Computed values

With HSE06, we obtain for MgHgCd2Se4 (space group I-42m) a calculated least direct gap of 1.56 eV. Calculations on the (202̄1) face of 211 MAX phase AlNb₂C with r2SCAN yield a surface energy of 2.3 J/m2. With r2SCAN, we obtain for Na₄GeO₄ (space group P1̄, no. 2) a volume of 13 Å³/atom. Calculations on CrLaTeO₆ (space group P3̄1c, no. 163) with r2SCAN+U (remark: without scattering by spins) yield a lattice thermal conductivity along a at 300 K by the Boltzmann equation in r2SCAN+U of 8.62 W/(m K), a lattice thermal conductivity along b at 300 K by the Boltzmann equation in r2SCAN+U of 8.62 W/(m K), a lattice thermal conductivity along c at 300 K by the Boltzmann equation in r2SCAN+U of 6.27 W/(m K), a lattice thermal conductivity in its best direction at 300 K by the Boltzmann equation in r2SCAN+U of 8.62 W/(m K) and a mean lattice thermal conductivity with one isotope of each element at 300 K by the Boltzmann equation in r2SCAN+U of 7.89 W/(m K).